First-principles data

Crystal; Space group; System; Functional; Result
TaCu; P-6m2; at the lattice parameters of TaAl; TM; "density of states within about 0.2 eV of the Fermi level 0.656 states/eV per atom; mean Fermi velocity 4.021 10⁵ m/s"
Ir5Co3; P4/mmm; -; r2SCAN+rVV10; "density of states within about 0.2 eV of the Fermi level 1.082 states/eV per atom; spin polarisation near the Fermi level -6.26 %; largest spin moment on one atom 1.869 μB"
BaAuInGe₂; I-4m2; at the lattice parameters of BaAuAgGe₂; BLYP; density of states within about 0.2 eV of the Fermi level 0.233 states/eV per atom
SrMgAuSi₂; I-4m2; -; HISS+SOC; density of states within about 0.2 eV of the Fermi level 0.180 states/eV per atom